| formula | space group | system | method | remark | result |
|---|---|---|---|---|---|
| amorphous SiO2 with 4.1 OH per nm² | - | MoCl5 adsorbed on a full inhibitor layer of benzotriazole (bound by benzotriazole + OH* → C6H4N3* + H2O; 2.1 per nm²), less one molecule per cell,, 1.45 nm² cell | r²SCAN+rVV10 | one patch of a glass that a learned potential made; the reference layer relaxed to a lower form; the slab has a lower form | shortest distance from the molecule's Cl to the surface's H 2.34 Å; shortest distance from the molecule's Mo to the surface's O 2.29 Å; height of the precursor's Mo above the undisturbed layer's top heavy atom 0.0 Å; net Bader charge of the adsorbed molecule -0.08 e |
| o-HfO$_2$ (Pca2₁, polar) | - | film orientation (111), biaxial strain -2%, domain state: single, tensor axes: 1 = long axis, 3 = P direction from the fluorite reference | r2SCAN meta-GGA | not checked against measurements | piezoelectric constant d33,f of a clamped film (along its normal) -2.71 pm/V |
| clean Si(001)-(2×1) | - | reaction SiH2Cl2(g) → SiH2Cl* + Cl* (dissociative adsorption; the two halves go to the two atoms of one dimer) at whichever two nearby dimer atoms give the lowest path (bare Si and bare Si), 2.36 nm² surface cell | HSE06-D3(BJ)//r²SCAN+rVV10 | r2SCAN+rVV10 missed its lab check on barriers | activation barrier (from the adsorbed state) 0.06 eV; transition-state energy (relative to the separated reactants) -0.53 eV; reverse barrier 1.95 eV; overall barrier (largest rise from any state to a later one) 0.06 eV |
| adsorbed SiH$_2$Br on Si-terminated tetragonal MoSi$_2$(112) | - | - | RPBE//rev-vdW-DF2 | the same calculation in rev-vdW-DF2 missed its lab check; some starts fell apart, so it may be short-lived | formation energy (against SiH4(g), HBr(g) and H2(g)) -1.17 eV |
| 4H-carborundum | - | substitutional Hf impurity at the Si site, 2a site, CN = 4 (C), d$_{avg}$ = 1.88 Å | r2SCAN meta-GGA | - | Bader charge of the Hf atom (defect charge 0) 2.10 e |
| the gas-phase reaction Co(CO)2(NO)(PMe3) → Co(CO)2(NO) + PMe3 | - | - | r²SCAN-D4//PBE0-D3(BJ) | this method missed its lab check; the functionals disagree widely; the program warned about an electronic state | bond dissociation enthalpy at 298 K 211.7 kJ/mol |
| Si–N bond-breaking reaction between H$_2$PO$_4$⁻ and a cluster mimicking silicon nitride (Si(NHSiH$_3$)$_2$(OH)-NHSiH$_3$) under aqueous conditions | - | 3 additional explicit water molecules, 1 M etchant, associative pathway, not the lowest path found | PBE0-D3(BJ)/SMD//B3LYP-D4 | this method missed its lab check; ωB97M-V's Si-N barriers are far below those from measured etch rates | Gibbs energy barrier at 25 °C (largest rise from the reactants or any minimum reached first) 60.5 kJ/mol |
| amorphous In-Ga-Zn oxide (In:Ga:Zn = 2:2:1) | - | O atom (bonded to 2 In and 1 Ga; 3.66 Å from the defect) at interstitial H (charge -1; as H on metal; nearest metals In at 1.9 Å, In at 2.0 Å, Ga at 2.6 Å, Ga at 3.1 Å and In at 3.1 Å) | HSE06 on r²SCAN geometries | such values missed their lab check; a learned potential made the glass; usually not the lowest form at this charge | quadrupole coupling C_Q of ¹⁷O 4.69 MHz |
| Si$_3$Ge:Al (P-4m2, [Al] = 7.5×10²⁰ cm⁻³, 2.08% of Si sites) | - | ordered alloy, periodic array of neutral dopants, site beside 2 Si and 2 Ge, at the undoped r2SCAN lattice, site symmetry mm2, no spin-orbit coupling | TASK on r²SCAN geometries | not checked against measurements; another form is close in energy, and other methods may prefer it | Fermi level below the valence band edge (undoped host with as many holes in rigid bands) 0.318 eV; density of states at the Fermi level (undoped host with as many holes in rigid bands) 4e+21 per eV per cm³ |
| wz-GaN:Ca,Hf with 16.7% Ca and 16.7% Hf as percentages of all cation sites | - | stress-free, single Ga$_{32}$Ca$_8$Hf$_8$N$_{48}$ special quasirandom structure, lowest-barrier path found without constraints for polarization reversal in 48 formula units | DFT-LDA | not checked against measurements | switching barrier 76.7 meV per formula unit |
| NH$_3$* dissociation to NH$_2$* and H* on the Mo(110) surface at a Cp precoverage of 2.3 nm⁻² | - | surface cell area 1.75 nm² | RPBE//rev-vdW-DF2 | any barrier to entering the layer is left out | energy of the transition state relative to the gas-phase reactant 0.63 eV |
| one Mo atom coadsorbed with 0.25 monolayer of O on Ru(0001) | - | - | RPBE | not checked against measurements; a lower site may have been missed; the adatom is metastable, as it's lower once it enters or rearranges the surface; it may sink or react before it hops; the added element's arrangement is assumed | hopping diffusion barrier in the easiest direction 1.326 eV |
| gas-phase abstraction from SnCl$_4$ by CH$_3$ to form SnCl$_3$ and CH$_3$Cl | - | - | r²SCAN-D4//ωB97X-D3(BJ) | the same calculation in ωB97M-V missed its lab check on activation energies | activation enthalpy at 298 K (from separated reactants, doublet path) 25.6 kJ/mol |
| (0001)-oriented β-Si$_3$N$_4$ covered by NH$_2$ and NH species at respective areal densities of 6.0 and 6.0 per nm² | - | etch step (*N)2(*NH)SiF + HCl(g) + NH3(g) → (*N)2SiClF···*NH2 + NH3(g) (HCl adding across the Si-N back bond (to *NH), with NH3 as the proton's relay), 1.50 nm² surface cell | HSE06-D3(BJ)//r²SCAN+rVV10 | - | computed gap of the thin slab with its surface states (before the step) 4.30 eV; highest occupied level of the slab (before the step, relative to vacuum) -5.05 eV; lowest unoccupied level of the slab (before the step, relative to vacuum) -0.74 eV; computed gap of the thin slab with its surface states (after the step, with any gaseous product gone) 4.43 eV; highest occupied level of the slab (after the step, with any gaseous product gone, relative to vacuum) -5.24 eV; lowest unoccupied level of the slab (after the step, with any gaseous product gone, relative to vacuum) -0.80 eV |
| gaseous AlMe2(OiPr) | - | name: isopropoxodimethylaluminium (DMAI) | binary-encounter-Bethe (BEB) theory on Hartree-Fock orbitals with an ωB97M-V threshold | not checked against measurements | total electron-impact ionization cross section at 10 eV 0.0423 Å²; total electron-impact ionization cross section at 12 eV 0.397 Å²; total electron-impact ionization cross section at 15 eV 1.74 Å²; total electron-impact ionization cross section at 20 eV 5.88 Å²; total electron-impact ionization cross section at 30 eV 11.9 Å²; total electron-impact ionization cross section at 50 eV 16.9 Å² |
| amorphous In-Zn-O with In:Zn = 1:1 | - | O atom (bonded to 3 In and 1 Zn; to 2 In and 2 Zn without the defect; 2.68 Å from the defect) at an O vacancy holding one H (charge -1; as H on metal; the missing O was bonded to 2 In and 1 Zn; nearest metals In at 1.6 Å, In at 1.8 Å, Zn at 2.3 Å, In at 3.2 Å and In at 3.3 Å) | HSE06 on r²SCAN geometries | such values missed their lab check; a learned potential made the glass; the structure isn't a minimum in HSE06; it may ionize in a larger cell; metals trap two of the electrons, and in HSE06 such forms are almost never as stable as charge +1 | quadrupole coupling C_Q of ¹⁷O 2.56 MHz |
| SiO2 on Si(110) (model 2) | - | O atom (bonded to 2 Si at 1.62 to 1.63 Å with an angle of 154°; 0.8 Å into the Si from the interface) in a stack | HSE06 ΔSCF | atoms' shifts narrowly missed their lab check; one small model of the interface; includes this model's interface dipole | core-level O 1s binding-energy shift (relative to the mean line inside the amorphous SiO2) -1.13 eV |
| am-InGaZnO$_4$ | - | O atom (bonded to 1 In and 2 Ga; 3.30 Å from the defect) at an O vacancy holding one H (charge +1; as H on metal; the missing O was bonded to 3 In and 1 Ga; nearest metals In at 2.2 Å, Ga at 2.3 Å, In at 2.3 Å, In at 2.7 Å and Ga at 3.6 Å) | HSE06 on r²SCAN geometries | such values missed their lab check; a learned potential made the glass | quadrupole coupling C_Q of ¹⁷O 5.12 MHz |
| amorphous In-Ga-Zn oxide (In:Ga:Zn = 2:1:1) | - | O atom (bonded to 3 In and 1 Zn; 3.36 Å from the defect) at an O vacancy (charge +2; the missing O was bonded to 3 In and 1 Zn; nearest metals In at 2.4 Å, Zn at 2.5 Å, In at 2.6 Å, In at 2.6 Å and In at 3.4 Å) | LAK on r²SCAN geometries | such values missed their lab check; a learned potential made the glass | quadrupole coupling C_Q of ¹⁷O -2.77 MHz |
| gas-phase dissociative electron attachment e⁻ + Fe(CO)3(NMe3) → Fe(CO)2(NMe3)⁻ + CO | - | - | r²SCAN-D4//ωB97X-D3(BJ) | not checked against measurements; the double hybrid and the other functionals disagree; a ground state's spin is unsure | thermochemical threshold energy at 0 K 1.51 eV |
| body-centered cubic W$_{0.5}$Mo$_{0.5}$ random alloy midway through 1/2[1$\bar{1}$1] slip on the (110) plane | - | solute atoms not allowed to segregate | PBEsol on r²SCAN geometries | not checked against measurements | generalized stacking fault energy 1668 mJ/m² |
| aqueous [Zn(C2H3O3)(H2O)4]⁺ | - | octahedral, singlet, ligand bound by 1 alcohol OH and 1 carboxyl O, protonated at coordinated alcohol O; ligand, in any protonation state: glycolate | B3LYP-D4/C-PCM with no outer waters | - | O-H bond length of the most positive H 0.971 Å; zero-point energy 403.3 kJ/mol; coordination number of Zn 6 |
| lutetium-doped wurtzite AlN (33.3% of cation sites) | - | stress-free, Al$_{32}$Lu$_{16}$N$_{48}$ SQS supercell, one configuration | r²SCAN+rVV10 | - | static permittivity perpendicular to c (at fixed strain) 9.28; static permittivity along c (at fixed strain) 12.13 |
| gas-phase reaction Rh(EtCp)(cod) → RhH(cod) + cyclo[C(CHCH3)CHCHCHCH] | - | cod: 1,5-cyclooctadiene | optB88-vdW//PBE0-D3(BJ) | the same calculation in ωB97M-V missed its lab check on main-group barriers | activation enthalpy at 298 K (one step) 293.6 kJ/mol |
| isolated neutral H–Ge atom pair | - | most stable electronic state found, E = 0 for the dissociated atoms | scalar-relativistic PBE0 | not checked against measurements | interaction energy (1.2 Å apart) -0.912 eV; interaction energy (1.3 Å apart) -1.940 eV |
| gaseous W(CO)5(PH3) | - | name: pentacarbonyl(phosphine)tungsten | ωB97M-V without VV10//ωB97X-D3(BJ) | - | dipole moment 3.69 D |
| S substituting for Co at the Σ5 (310)[001] symmetric tilt grain boundary in fluorite CoSi2 | - | substituting for Co 1.3 Å from the boundary plane, one solute atom per 0.89 nm² | r2SCAN meta-GGA | not checked against measurements; a lower, rearranged form isn't counted | segregation energy from a substitutional site in bulk CoSi2 (negative if bound) -0.33 eV |
| TaN (tantalum(III) nitride) | #225 | H randomly substituted for N, defect-to-lattice-site ratio 5.8:100, corresponding to 12% of the nitrogen positions | DFT (PBEsol) | the perfect host distorts too | shortest distance from H to the nearest H 2.88 Å; shortest distance from H to the nearest N 2.95 Å; shortest distance from H to the nearest Ta 2.01 Å; shortest distance from N to the nearest N 2.78 Å; shortest distance from N to the nearest Ta 2.09 Å; shortest distance from Ta to the nearest Ta 2.77 Å |
| gaseous SiH2(SMe) | - | name: dihydrido(methanethiolato)silicon | PBE0-D3(BJ)//ωB97X-D3(BJ) | not checked against measurements | vertical ionization energy 7.87 eV; adiabatic ionization energy 7.04 eV; vertical electron affinity 0.83 eV; adiabatic electron affinity 1.56 eV; anion vertical detachment energy 2.26 eV |
| Si$_{0.5}$Ge$_{0.5}$(100) 2×1 with a single Cl bonded to each dimer atom | - | etch step (*Si)2(*SiCl)GeCl + Cl(g) → Ge-Cl-Si, with the radical bridging the two atoms whose bond has parted (Cl• breaking the Ge-Si dimer bond, from the Ge side), Ge site, starting bonds (Å): Cl 2.16, Si 2.40, Si 2.41, Si 2.46, cell 1.22 nm² | rev-vdW-DF2//r²SCAN+rVV10 | not checked against measurements; its electronic state is in doubt; one random arrangement of the alloy; other bonds change too; without the halogen atom's spin-orbit coupling | reaction energy (from the separated reactants to the product) -1.55 eV |
| Rh–Rh pair (neutral atoms, isolated) | - | lowest state found, V(r)/(Z_1Z_2e²/4πε_0r) | scalar-relativistic r²SCAN | not checked against measurements | screening function (0.35 Å apart) 0.0973; screening function (0.4 Å apart) 0.0762; screening function (0.45 Å apart) 0.0609; screening function (0.5 Å apart) 0.0497; screening function (0.6 Å apart) 0.0340; screening function (0.7 Å apart) 0.0230 |
| ZnO (zinc monoxide) | - | substitutional Cd impurity at the Zn site, atoms exchanged with reservoirs of the pure elements | r²SCAN with HSE06 band edges | not checked against measurements | formation energy with Fermi level in mid gap 1.11 eV; most stable charge with Fermi level in mid gap 0.00 e |